Computed values

elementary step H₂O₂* → OOH* + H* on CO-covered Ir(111) with 7.8 preadsorbed CO per nm², 1.03 nm² cell by r²SCAN+rVV10//rev-vdW-DF2 (remark: the same calculation in rev-vdW-DF2 missed its lab check on clean surfaces' barriers; the layer rearranges into a higher form than its reference, and a lower one may exist; any barrier to entering the layer is left out) -> energy of the transition state relative to the gas-phase reactant 0.02 eV
β-SiC, substitutional Fe impurity at the Si site, 3C polytype, charge -1, spin 5/2, about Td symmetry, nucleus: Si with 4 C at 1.85 to 1.89 Å, 3.08 Å from the atom with the most spin, mean of 12 alike by DD-PBE0 on HSE06 geometries -> net spin on the atom (in its Voronoi cell) 0.023 electrons
reaction Al(CH3CH(CH2)CH3)* → Al* + CH3CH(CH2)CH3* on Al-terminated D023-ZrAl3(110) by RPBE//rev-vdW-DF2 -> activation barrier from the adsorbed reactant 0.85 eV
amorphous Ga-Zn oxide (Ga:Zn = 1:2), Ga atom (with a share of the trapped electrons; neighbours O at 1.84, 1.91 and 1.94 Å; nearest metal Ga at 2.47 Å; 2.56 Å from the defect) at interstitial H (charge -1; as a hydroxyl; nearest metals Zn at 2.4 Å, Zn at 2.5 Å, Ga at 2.6 Å, Zn at 2.7 Å and Ga at 3.2 Å) by r2SCAN (remark: a learned potential made the glass; the structure isn't a minimum in HSE06; metals trap two of the electrons, and in HSE06 such forms are almost never as stable as charge +1; includes a lasting rearrangement of the glass) -> gain of s electrons in the atom's sphere (relative to the same atom without the defect) 0.07
amorphous oxide with a metal composition of In:Ga:Zn = 4:1:1, O atom (bonded to 4 In; 2.68 Å from the defect) at an O vacancy (charge 0; the missing O was bonded to 4 In; nearest metals In at 2.0 Å, In at 2.1 Å, In at 2.5 Å, In at 2.7 Å and Ga at 3.4 Å) by HSE06 on r²SCAN geometries (remark: such values missed their lab check; a learned potential made the glass) -> quadrupole coupling C_Q of ¹⁷O -3.35 MHz
amorphous Ru₈₀P₂₀ with one added Ga atom, relaxed from the largest voids, mean over sites by r2SCAN (remark: a learned potential made the glass) -> Bader charge of Ga (at rest) 0.56 e, Bader volume of Ga (at rest) 10.5 Å³, magnetic moment of Ga (at rest) 0 μB, distance from Ga to its nearest atom (at rest) 2.41 Å
B/β-Mo₂N(001) (single adatom, clean surface) by transition-state theory on RPBE with rev-vdW-DF2's prefactor (remark: the same calculation in r2SCAN+rVV10 missed its lab check on barriers) -> rate per path of hopping in the easiest direction (25 °C) 2.9e-29 s⁻¹, rate per path of hopping in the easiest direction (100 °C) 6.9e-21 s⁻¹, rate per path of hopping in the easiest direction (250 °C) 2.4e-11 s⁻¹, rate per path of hopping in the easiest direction (400 °C) 4.9e-06 s⁻¹
surface reaction Al(C₂H₅)Cl₂* → AlCl₂* + C₂H₅* on θ-phase CuAl₂(101) (Al/Cu termination) by rev-vdW-DF2 -> Al-C distance in the transition state (breaking bond) 2.20 Å, magnitude of the transition state's imaginary frequency (rigid slab) 358 cm-1, net Bader charge on the adsorbate in the transition state -0.37 e, zero-point correction to the forward barrier -0.04 eV
AlN, substitutional C impurity at the N site next to a substitutional Hf impurity at the Al site, charge -1, spin 1/2, about Cs symmetry, nucleus: C with 3 Al at 1.90 to 1.91 Å and 1 Hf at 2.05 Å, part of the defect, 2.05 Å from the atom with the most spin by DD-PBE0 on HSE06 geometries -> net spin on the atom (in its Voronoi cell) 0.019 electrons
β-Si3N4(0001) with 6.0 NH2 and 6.0 NH per nm², reaction N-H* + B2H6 → N-B2H5* + H2 (first ligand exchange), 1.50 nm² cell by ωB97M-V//r²SCAN+rVV10 with a CCSD(T) cluster correction (remark: r2SCAN+rVV10 missed its lab check on barriers; a higher saddle may lie on the way; other bonds change too; the saddle covers only a later part of the step; the saddle covers only part of the step) -> reverse barrier (from the adsorbed products) 1.76 eV
W (Im3̄m), ordered alloy with chromium at a site fraction x = 1/16 on the tungsten sublattice, neutral W15Cr cell of symmetry Pm-3m, in tension along [100], other stresses relaxed by r2SCAN (remark: run without spin, though a magnetic state lies lower at the highest stress) -> transverse strain (perpendicular to the load and to [010], at 1% tensile strain) -0.3 %, transverse strain (perpendicular to the load and to [010], at 2.5% tensile strain) -0.7 %, transverse strain (perpendicular to the load and to [010], at 5% tensile strain) -1.3 %, transverse strain (perpendicular to the load and to [010], at 7.5% tensile strain) -2.0 %, transverse strain (perpendicular to the load and to [010], at 10% tensile strain) -2.7 %, transverse strain (perpendicular to the load and to [010], at 12.5% tensile strain) -3.5 %
reaction Si3H8* + Cl* → SiH3SiH2SiH2* + HCl* on Si-terminated PtSi(011) (axes b < a < c) precovered with 6.3 Cl per nm², 1.58 nm² cell by harmonic transition-state theory on r²SCAN+rVV10//rev-vdW-DF2 (remark: the same calculation in rev-vdW-DF2 missed its lab check on clean surfaces' barriers; the layer rearranges into a higher form than its reference, and a lower one may exist) -> log10 of the forward rate constant in s⁻¹ (200 °C, per site at unit coverages) -5.2, log10 of the forward rate constant in s⁻¹ (300 °C, per site at unit coverages) -2.3, log10 of the forward rate constant in s⁻¹ (400 °C, per site at unit coverages) -0.3
amorphous InGaZnO₄ with 6.9 OH/nm², band of the bend of OH bonded to Ga (one mode per cell) at the reacting site before the step O-H* + SiH3(NiPr2) → O-SiH3* + HNiPr2, 1.2 nm² cell by PBEsol (remark: such values missed their lab check in r2SCAN+rVV10; one small patch, and a learned potential made the glass) -> harmonic wavenumber 1016 cm-1
adsorbate-free GaN(101̄0), recoil ejection of N from the surface, kick along the outward normal to the N atom, which has 3 N-Ga bonds to the surface and is outermost, 0.99 nm² cell at 0 K by r²SCAN molecular dynamics (remark: not checked against measurements; a weaker kick sends it skimming sideways, and might free it in the end) -> threshold recoil energy 7.96 eV, ratio of the threshold recoil energy to the frozen-atom removal energy 1.16
pristine GaAs (110) facet, Si atom (in Cl3Si; bonded to 3 Cl, and to Ga of the surface) of the adsorbed product of the step Si2Cl6 → SiCl3* + SiCl3* (SiCl3 = trichlorosilyl), coverage 0.74 per nm² by r²SCAN ΔSCF on r²SCAN+rVV10 geometries (remark: not checked against measurements; the product may have lower forms) -> core-level Si 2p3/2 binding-energy shift (relative to Si bonded to 3 Cl and Si in gaseous Si2Cl6) -2.24 eV, initial-state part of the Si 2p3/2 shift (relative to Si bonded to 3 Cl and Si in gaseous Si2Cl6) -0.47 eV, final-state (screening) part of the Si 2p3/2 shift (relative to Si bonded to 3 Cl and Si in gaseous Si2Cl6) -1.77 eV
a single Ta adatom on monolayer 1T-ZrS2 by rev-vdW-DF2 (remark: the same calculation in r2SCAN+rVV10 missed its lab check on barriers) -> hopping diffusion barrier in the easiest direction 0.972 eV
near-interfacial O_i defect in a heterostructure of a-Al₂O₃ on bixbyite In₂O₃(001), 7.5 Å into the bixbyite In2O3 from interface 1, bonded to 1 In + 2 O at charge +2, bonded to 4 In at charge -2 by HSE06 (remark: one site in one model; the defect moves or rebonds away from this site; its depth differs with its charge) -> net spin moment (charge state -2) 0.00 μB, length of the O atom's shortest bond, to In (charge state -2) 2.056 Å, intrinsic atomic orbital (IAO) charge of the O atom (charge state -2) -0.82 e
O on Te's site beside O on Te's site in the same plane in free-standing monolayer 2H-MoTe2 by HSE06 -> most stable charge with Fermi level in mid gap 0.00 e, highest stable charge 0.00 e, lowest stable charge -1 e
NiSi₂ (Fm3̄m), substitutional W impurity at the Si site, rich limits set by the pure elements or spontaneous vacancies, ignoring other compounds by PBEsol on r²SCAN geometries (remark: not checked against measurements) -> solution energy (Ni-rich, W from bulk W) 1.14 eV, solution energy (Si-rich, W from bulk W) 1.82 eV
Si(100)-(2×1), with one H on each dimer atom, band of the C-C stretch of CH bonded to two C and Ru (mixed with the bend of CH bonded to two C and Ru; the 2nd highest in wavenumber of 3 such; one mode per cell) at the reacting site after the step Si-H* + Ru(EtCp)(dmpd) → Si-Ru(EtCp)* + Hdmpd (dmpd = 2,4-dimethylpentadienyl), 1.2 nm² cell by rev-vdW-DF2 (remark: the product may have lower forms) -> mean length of the stretching bonds 1.427 Å
amorphous Ga-Zn mixed oxide with a molar Ga-to-Zn ratio of 1:5, O atom (neighbours Zn at 1.96 Å (which has 4 O), Zn at 1.96 Å (4 O), Zn at 2.01 Å (4 O), Zn at 2.02 Å (4 O)), defect-free, quenched sample 7, 1 eV broadening, energy scale calibrated to ZnO's measured peak by r²SCAN with a full core hole (remark: such values missed their lab check; a learned potential made the glass) -> onset of the O K-edge absorption (where the cross-section reaches 0.25 Mb) 531.71 eV, centroid of the O K-edge absorption (over 528 to 548 eV) 538.92 eV, peak energy of the O K-edge absorption (1st of 3 peaks) 534.3 eV, peak energy of the O K-edge absorption (2nd of 3 peaks) 537.5 eV, peak energy of the O K-edge absorption (3rd of 3 peaks) 545.2 eV
CH₃OH(ads) → CH₂OH(ads) + H(ads) on Mo(110) at a Cl precoverage of 5.3 nm⁻², 1.12 nm² cell by r²SCAN+rVV10//rev-vdW-DF2 (remark: the same calculation in rev-vdW-DF2 missed its lab check on clean surfaces' barriers; the barrier may be too high, as the path starts above the reactants' lowest state; any barrier to entering the layer is left out) -> energy of the transition state relative to the gas-phase reactant 0.23 eV
amorphous In-Zn mixed oxide with a molar In-to-Zn ratio of 1:5, In atom (bonded to 5 O; 3.17 Å from the defect) at interstitial H (charge +1; as a hydroxyl; nearest metals Zn at 2.3 Å, Zn at 2.4 Å, Zn at 2.5 Å, Zn at 2.6 Å and Zn at 3.1 Å) by LAK on r²SCAN geometries (remark: such values missed their lab check, which had only other elements; a learned potential made the glass) -> quadrupole coupling C_Q of ¹¹⁵In -170 MHz
bare surface of noncrystalline Al₂O₃, etch step *AlBr + HBr(g) → *AlBr-Br + H (on 1 Br) (HBr splitting its H-Br bond; once the site has reacted with 1 HBr), at a site with one Al that starts bonded to O at 1.71, O at 1.79, O at 1.82 and Br at 2.27 Å, 1.11 nm² cell by r²SCAN+rVV10 (remark: one patch of a glass that a learned potential made; charges from the smooth valence density) -> total Bader charge of the atoms that came from the gas (at the transition state) -0.12 e
a Si vacancy near the interface of SiO2 on relaxed Si0.5Ge0.5(001), 4.9 Å into the Si0.5Ge0.5 from interface 2, at a site bonded to 2 Ge + 2 Si by HSE06 (remark: one site in one model; this method missed its lab check) -> isotropic Ge-73 hyperfine coupling of the atom with the most spin (charge state -1) -167.2 MHz
the reaction Rh(acac)(cod)* → Rh(acac)* + cod* on Rh(211) precovered with 11.2 B per nm², 1.78 nm² cell, acac: acetylacetonate, cod: 1,5-cyclooctadiene by r²SCAN+rVV10//rev-vdW-DF2 (remark: the same calculation in rev-vdW-DF2 missed its lab check on clean surfaces' barriers; the barrier may be far too high, as the path may not begin at the reactant's lowest pose; the clean surface was searched harder than the layer; DFT didn't follow the whole path; the slab's lower magnetic state isn't used; it binds differently on the clean surface) -> energy of the transition state less that on the clean surface, both relative to the gas 0.84 eV
ordered GeSe₀.₇₅S₀.₂₅ (P1̄), Li interstitial, an ordered alloy by DD-RSH-CAM (remark: a lower state may be missing; this method missed its lab check) -> highest stable charge 1 e, lowest stable charge 0.00 e
c-BN, Znᵢ migration, path: the lowest for long-range travel, charge 0 by HSE06 (remark: not checked against measurements) -> lowest principal value of the saddle's elastic dipole less the ground state's orientation average (positive if it expands the crystal) -25.5 eV, middle principal value of the saddle's elastic dipole less the ground state's orientation average (positive if it expands the crystal) -5.8 eV, highest principal value of the saddle's elastic dipole less the ground state's orientation average (positive if it expands the crystal) 17.7 eV
Mo(CH₃O)₂Cl₂ + CH₃OH → Mo(CH₃O)₃Cl + HCl (gas-phase protonolysis) by r²SCAN-D4//ωB97X-D3(BJ) (remark: the same calculation in ωB97M-V missed its lab check on transition metals' reaction enthalpies) -> reaction enthalpy at 298 K 22.4 kJ/mol
α-quartz GeO₂ (P3₁21), substitutional P impurity at the Ge site next to a substitutional Y impurity at the Ge site, charge 0, atom: P with 4 O at 1.49 to 1.57 Å, part of the defect by r2SCAN -> Bader charge of P (ground state) 3.81 e
hydroxylated monoclinic HfO2(001), with 7.6 bridging OH per nm², ordered monolayer of the silanetriol C10H7F17O3Si (O-H* + R-Si(OH)3 → O-Si(OH)2R* + H2O, R = 1H,1H,2H,2H-perfluorodecyl), 2.53 molecules per nm², 2 per cell by r²SCAN+rVV10 on rev-vdW-DF2 geometries (remark: this kind of calculation missed its lab check; such changes were mostly too negative; the silanes aren't cross-linked) -> change in work function on coating (the step in the vacuum level, with no band bending) 0.45 eV
a C dangling bond (backed by three C) near the interface of SiO2 on diamond(111), 0.7 Å into the diamond from interface 1, total charge 0, reaction: C• + H2 → C-H + H by HSE06 (remark: one path at one site in one model; not checked against measurements) -> energy of the initial state relative to the neutral dangling bond alone and H2 in the gas 0.11 eV, energy of the transition state relative to the neutral dangling bond alone and H2 in the gas 0.65 eV, energy of the final state relative to the neutral dangling bond alone and H2 in the gas 0.09 eV, reaction energy from separated reactants to separated products 0.02 eV